Calculated properties

When an In atom (bonded to 4 O; to 5 O without the defect; 2.45 Å from the defect) at an O vacancy holding one H (charge -1; as H on metal; the missing O was bonded to 3 In and 1 Zn; nearest metals In at 2.1 Å, Zn at 2.3 Å, In at 2.5 Å, In at 2.8 Å and Ga at 3.0 Å) in non-crystalline InGaZnO4 is calculated with r²SCAN (remark: not checked against measurements; a learned potential made the glass; it may ionize in a larger cell; metals trap two of the electrons, and in HSE06 such forms are almost never as stable as charge +1; includes a lasting rearrangement of the glass; without the cell's charged background, about 0.2 eV higher per unit of positive charge; with the core hole its sign may differ), the initial-state indium 1s core-electron binding energy minus its mean value in the film without defects is 0.33 eV and the defect-induced initial-state shift in the In 1s binding energy of the same atom is 0.32 eV.